AlIn (P4/mmm)
functional: DFT (PBEsol)
V/N: 21.0 Å³ per atom

hexagonal close-packed magnesium metal
functional: DFT (PBEsol)
cell length a: 3.180 Å
unit-cell parameter c: 5.138 Å
experimental value: a = 3.21 Å (hex)

(11-20) AgAuIn2O4 surface (P-6m2), 8.2 Å thick film
functional: DFT (PBEsol)
work function Φ: 4.60 eV

(0001) dhcp aluminum surface, 11.8 Å thick film
functional: DFT-LDA
remark: doubtful: it includes the strain energy of another functional's geometry
surface energy: 0.99 J m⁻²
experimental value: Al (Fm-3m): mean surface energy = 0.98 J/m² (crystal-vapor)

Cr3Si (Pm-3n)
functional: DFT (PBE)
DOS within ~0.4 eV of E_F: 0.708 states/eV per atom

GeSi2N4 (Pm), O incorporated on the N sublattice (site 3 of 8), 1 of 16 replaced
functional: SevenNet-0+D3(BJ) (machine-learned potential)
energy of substitution: -1.32 eV

(10-11) PdCo2Si6 surface (P-3m1), 12.4 Å thick film
functional: DFT (PBE)
DOS within ~0.2 eV of E_F: 0.358 states/eV per atom

Al3As2Sb (I-4m2)
functional: DFT-LDA
theoretical width of the largest electronic gap close to E_F: 1.141 eV
theoretical energy of the lowest unoccupied state relative to the highest occupied state: 1.141 eV